First-principles data

- Br5 In1 Sn2 (space group No. 140): HSE06 (remark: or more) HSE06 conduction-band effective mass in the heavy-mass direction 50 m_e
- HgGa2Se3 (space group P21/m): HSE06 (remark: or more) HSE06 conduction-band effective mass in the heavy-mass direction 50 m_e
- Br4 Mg1 Ni1 (space group No. 12), carriers: electrons: HSE06 (remark: or more, without spin-orbit coupling) HSE06 conduction-band effective mass in the heavy-mass direction 50 m_e